Computed values

Crystal & Space group & Functional & Result & experimental value \\
\hline
rock salt manganous oxide & Fm$\bar{3}$m & r²SCAN+U+rVV10 & ρ 5.43 g/cm³; formation energy with respect to competing phases -65 meV/atom & density = 5.3 g/cm³ \\
triclinic manganese trihydroxide & P1 & r²SCAN+rVV10 & ρ 3.10 g/cm³; formation energy with respect to competing phases 41 meV/atom; E$_{coh}$ per atom 4.14 eV atom⁻¹ & - \\